Calculated properties

RhTe2 [Pa-3], r2SCAN structure
functional: DFT-r2SCAN
product of bulk resistivity and electron mean free path, ρ₀λ, for constant mean free path: 14.9 ×10⁻¹⁶ Ω m²

Lu3Ni8Al [P63/mmc], crystal structure from r2SCAN
functional: DFT-PBEsol
ρλ along the a axis at constant λ: 26.5 ×10⁻¹⁶ Ω m²
ρ₀λ product along c (constant mean free path approximation): 13.1 ×10⁻¹⁶ Ω m²
ρ·λ (constant-MFP model, with ρ taken as 3/Tr σ): 19.8 ×10⁻¹⁶ Ω m²

LaRh2B2C [I4/mmm], r2SCAN structure
functional: r2SCAN+SOC
ρλ along the a axis at constant λ: 12.6 ×10⁻¹⁶ Ω m²
ρ₀λ product along c (constant mean free path approximation): 21.8 ×10⁻¹⁶ Ω m²
ρ·λ (constant-MFP model, with ρ taken as 3/Tr σ): 14.7 ×10⁻¹⁶ Ω m²

ScRu3C [Pm-3m], crystal structure from r2SCAN
functional: DFT-PBEsol
product of bulk resistivity and electron mean free path, ρ₀λ, for constant mean free path: 12.3 ×10⁻¹⁶ Ω m²

CaAu5 [F-43m], crystal structure from r2SCAN
functional: DFT-HSE06
product of bulk resistivity and electron mean free path, ρ₀λ, for constant mean free path: 19.7 ×10⁻¹⁶ Ω m²

pyrite-type platinum dibismuthide [Pa-3], crystal structure from r2SCAN
functional: DFT-PBEsol
remark: without dispersion, so weakly bound layers or chains may lie too far apart
product of bulk resistivity and electron mean free path, ρ₀λ, for constant mean free path: 26.7 ×10⁻¹⁶ Ω m²

LaZn2 [Imma], r2SCAN structure, axes a < c < b
functional: LAK
ρλ along the a axis at constant λ: 14.0 ×10⁻¹⁶ Ω m²
resistivity–mean free path product for transport along b, constant-λ approximation: 13.0 ×10⁻¹⁶ Ω m²
ρ₀λ product along c (constant mean free path approximation): 15.3 ×10⁻¹⁶ Ω m²
ρ·λ (constant-MFP model, with ρ taken as 3/Tr σ): 14.0 ×10⁻¹⁶ Ω m²

hexagonal tricopper phosphide, crystal structure from r2SCAN
functional: DFT-PBEsol
ρλ along the a axis at constant λ: 53.9 ×10⁻¹⁶ Ω m²
ρ₀λ product along c (constant mean free path approximation): 66.8 ×10⁻¹⁶ Ω m²
ρ·λ (constant-MFP model, with ρ taken as 3/Tr σ): 57.6 ×10⁻¹⁶ Ω m²

hexagonal Pd2Ge [P-62m], r2SCAN structure
functional: DFT-r2SCAN
ρλ along the a axis at constant λ: 19.9 ×10⁻¹⁶ Ω m²
ρ₀λ product along c (constant mean free path approximation): 13.4 ×10⁻¹⁶ Ω m²
ρ·λ (constant-MFP model, with ρ taken as 3/Tr σ): 17.1 ×10⁻¹⁶ Ω m²

YPtP [P-6m2], crystal structure from r2SCAN
functional: DFT-PBEsol
ρλ along the a axis at constant λ: 18.2 ×10⁻¹⁶ Ω m²
ρ₀λ product along c (constant mean free path approximation): 15.2 ×10⁻¹⁶ Ω m²
ρ·λ (constant-MFP model, with ρ taken as 3/Tr σ): 17.0 ×10⁻¹⁶ Ω m²

NbPd2 [Immm]
functional: RPBE
remark: not checked against measurements
ρλ along the a axis at constant λ: 6.34 ×10⁻¹⁶ Ω m²
resistivity–mean free path product for transport along b, constant-λ approximation: 8.32 ×10⁻¹⁶ Ω m²
ρ₀λ product along c (constant mean free path approximation): 16.0 ×10⁻¹⁶ Ω m²
direction-averaged ρ₀λ product (constant mean free path approximation): 8.81 ×10⁻¹⁶ Ω m²

BaCuP [P63/mmc], crystal structure from r2SCAN
functional: LAK
ρλ along the a axis at constant λ: 123 ×10⁻¹⁶ Ω m²
ρ₀λ product along c (constant mean free path approximation): 236 ×10⁻¹⁶ Ω m²
ρ·λ (constant-MFP model, with ρ taken as 3/Tr σ): 147 ×10⁻¹⁶ Ω m²

tungsten hemiboride [I4/mcm], crystal structure from r2SCAN
functional: LAK
remark: the lattice has imaginary phonons at 295 K in one or more functionals
ρλ along the a axis at constant λ: 9.22 ×10⁻¹⁶ Ω m²
ρ₀λ product along c (constant mean free path approximation): 7.87 ×10⁻¹⁶ Ω m²
ρ·λ (constant-MFP model, with ρ taken as 3/Tr σ): 8.72 ×10⁻¹⁶ Ω m²

tetragonal tin monophosphide, crystal structure from r2SCAN
functional: DFT-HSE06
ρλ along the a axis at constant λ: 8.96 ×10⁻¹⁶ Ω m²
ρ₀λ product along c (constant mean free path approximation): 72.9 ×10⁻¹⁶ Ω m²
ρ·λ (constant-MFP model, with ρ taken as 3/Tr σ): 12.7 ×10⁻¹⁶ Ω m²

MnP-type iridium monosilicide [Pnma], geometry optimized at the r²SCAN level, axis convention b < a < c
functional: LAK
remark: the lattice has imaginary phonons at 295 K in one or more functionals
ρλ along the a axis at constant λ: 72.9 ×10⁻¹⁶ Ω m²
resistivity–mean free path product for transport along b, constant-λ approximation: 8.25 ×10⁻¹⁶ Ω m²
ρ₀λ product along c (constant mean free path approximation): 25.9 ×10⁻¹⁶ Ω m²
ρ·λ (constant-MFP model, with ρ taken as 3/Tr σ): 17.3 ×10⁻¹⁶ Ω m²

W2OsB2 [Pnnm], r2SCAN-optimized geometry with lattice parameters c < a < b
functional: DFT-PBEsol
ρλ along the a axis at constant λ: 20.6 ×10⁻¹⁶ Ω m²
resistivity–mean free path product for transport along b, constant-λ approximation: 14.5 ×10⁻¹⁶ Ω m²
ρ₀λ product along c (constant mean free path approximation): 10.4 ×10⁻¹⁶ Ω m²
ρ·λ (constant-MFP model, with ρ taken as 3/Tr σ): 14.0 ×10⁻¹⁶ Ω m²

LiHg3 [P63/mmc], r2SCAN structure
functional: DFT-HSE06
ρλ along the a axis at constant λ: 14.0 ×10⁻¹⁶ Ω m²
ρ₀λ product along c (constant mean free path approximation): 10.3 ×10⁻¹⁶ Ω m²
ρ·λ (constant-MFP model, with ρ taken as 3/Tr σ): 12.5 ×10⁻¹⁶ Ω m²

CaMgPd [Pnma], geometry optimized at the r²SCAN level, axis convention b < a < c
functional: r2SCAN+SOC
ρλ along the a axis at constant λ: 16.8 ×10⁻¹⁶ Ω m²
resistivity–mean free path product for transport along b, constant-λ approximation: 14.7 ×10⁻¹⁶ Ω m²
ρ₀λ product along c (constant mean free path approximation): 18.7 ×10⁻¹⁶ Ω m²
ρ·λ (constant-MFP model, with ρ taken as 3/Tr σ): 16.6 ×10⁻¹⁶ Ω m²

Mg2Rh [I4/mmm]
functional: DFT-HSE06
remark: not checked against measurements
ρλ along the a axis at constant λ: 15.0 ×10⁻¹⁶ Ω m²
ρ₀λ product along c (constant mean free path approximation): 10.5 ×10⁻¹⁶ Ω m²
direction-averaged ρ₀λ product (constant mean free path approximation): 13.1 ×10⁻¹⁶ Ω m²

Pd3In [Pm-3m]
functional: r2SCAN+SOC
remark: not checked against measurements
product of bulk resistivity and electron mean free path, ρ₀λ, for constant mean free path: 10.2 ×10⁻¹⁶ Ω m²

EuGe2-type strontium digermanide, crystal structure from r2SCAN
functional: LAK
ρλ along the a axis at constant λ: 105 ×10⁻¹⁶ Ω m²
ρ₀λ product along c (constant mean free path approximation): 282 ×10⁻¹⁶ Ω m²
ρ·λ (constant-MFP model, with ρ taken as 3/Tr σ): 133 ×10⁻¹⁶ Ω m²

BaAg [Pnma], r2SCAN-optimized geometry with lattice parameters b < c < a
functional: r2SCAN+SOC
ρλ along the a axis at constant λ: 31.9 ×10⁻¹⁶ Ω m²
resistivity–mean free path product for transport along b, constant-λ approximation: 25.1 ×10⁻¹⁶ Ω m²
ρ₀λ product along c (constant mean free path approximation): 31.7 ×10⁻¹⁶ Ω m²
ρ·λ (constant-MFP model, with ρ taken as 3/Tr σ): 29.2 ×10⁻¹⁶ Ω m²

Ni3Sn [Pmmn], with b the longer of the a and b axes
functional: DFT-r2SCAN
remark: not checked against measurements
ρλ along the a axis at constant λ: 8.78 ×10⁻¹⁶ Ω m²
resistivity–mean free path product for transport along b, constant-λ approximation: 12.8 ×10⁻¹⁶ Ω m²
ρ₀λ product along c (constant mean free path approximation): 9.67 ×10⁻¹⁶ Ω m²
direction-averaged ρ₀λ product (constant mean free path approximation): 10.2 ×10⁻¹⁶ Ω m²

LuPtGe [Pnma], r2SCAN structure, axes b < a < c
functional: DFT-HSE06
ρλ along the a axis at constant λ: 20.7 ×10⁻¹⁶ Ω m²
resistivity–mean free path product for transport along b, constant-λ approximation: 11.7 ×10⁻¹⁶ Ω m²
ρ₀λ product along c (constant mean free path approximation): 26.9 ×10⁻¹⁶ Ω m²
ρ·λ (constant-MFP model, with ρ taken as 3/Tr σ): 17.6 ×10⁻¹⁶ Ω m²